DFT results

SevenNet-l3i5 (machine-learned potential) predicts that Ge7C (space group P-43m) (+1.5% biaxial strain in the (001) plane) has an energy relative to the unstrained cell of 2.028 meV/atom and a mean in-plane stress, positive in tension of 1.036 GPa.
LDA gives YAg4In (space group F-43m) (-1% biaxial strain in the (001) plane) an energy relative to the unstrained cell of 1.839 meV/atom and a mean in-plane stress, positive in tension of -1.585 GPa.
PBE gives tetragonal barium titanate (+1% biaxial strain in the (001) plane) an energy relative to the unstrained cell of 1.879 meV/atom and a mean in-plane stress, positive in tension of 2.273 GPa.
PBEsol predicts that cubic barium zirconate (space group Pm-3m) (+2% biaxial strain in the (110) plane, other dimensions held) has an energy relative to the unstrained cell of 12.89 meV/atom and a mean in-plane stress, positive in tension of 7.018 GPa.
PBE gives Sr2CaO3 (space group P-3m1) (+2.4% biaxial strain in the (0001) plane, other dimensions held) an energy relative to the unstrained cell of 11.77 meV/atom and a mean in-plane stress, positive in tension of 4.744 GPa.
PET-MAD-S 1.6 (machine-learned potential) gives cubic Laves phase NaAu2 (-1% biaxial strain in the (001) plane) an energy relative to the unstrained cell of 1.149 meV/atom and a mean in-plane stress, positive in tension of -0.922 GPa.
vdW-DF-cx gives rhombohedral graphite (carbon) (space group R-3m) (+1.5% biaxial strain in the (0001) plane) an energy relative to the unstrained cell of 14.37 meV/atom and a mean in-plane stress, positive in tension of 17.27 GPa.
PBEsol gives rutile tin dioxide (space group P42/mnm) (+2% biaxial strain in the (001) plane) an energy relative to the unstrained cell of 8.032 meV/atom and a mean in-plane stress, positive in tension of 5.352 GPa.
PET-OMat-S (machine-learned potential) gives Co3Ni4Ge4 (space group P3m1) (+0.5% biaxial strain in the (11-20) plane) an energy relative to the unstrained cell of 0.432 meV/atom and a mean in-plane stress, positive in tension of 1.103 GPa.
LDA predicts that NbP (space group I41md) (-0.8% biaxial strain in the (100) plane) has an energy relative to the unstrained cell of 2.098 meV/atom and a mean in-plane stress, positive in tension of -2.699 GPa.
optB86b-vdW predicts that γ-copper(I) bromide (space group F-43m) (+2% uniaxial strain along [111], other dimensions held) has an energy relative to the unstrained cell of 1.880 meV/atom and a uniaxial stress, positive in tension of 1.349 GPa.
PBEsol predicts that ordered Sn0.6Si0.4 (space group Cm) (-3% biaxial strain in the (001) plane, other dimensions held) has an energy relative to the unstrained cell of 23.28 meV/atom and a mean in-plane stress, positive in tension of -4.672 GPa.
PBEsol+D3(BJ) gives ordered CdTe0.5Se0.5 (space group P-4m2) (-3% biaxial strain in the (001) plane) an energy relative to the unstrained cell of 7.093 meV/atom and a mean in-plane stress, positive in tension of -1.252 GPa.
PBE gives tetragonal lanthanum oxychloride (space group P4/nmm) (+4.5% biaxial strain in the (100) plane, other dimensions held) an energy relative to the unstrained cell of 30.49 meV/atom and a mean in-plane stress, positive in tension of 4.814 GPa.
PET-OMAD-S (machine-learned potential) gives ordered Mg0.5Zn0.5O (space group P4/mmm) (+0.75% biaxial strain in the (001) plane) an energy relative to the unstrained cell of 0.865 meV/atom and a mean in-plane stress, positive in tension of 1.972 GPa.
LDA predicts that Cd2Zn3S3Se2 (space group R3m) (-1.5% uniaxial strain along [0001]) has an energy relative to the unstrained cell of 1.481 meV/atom and a uniaxial stress, positive in tension of -1.398 GPa.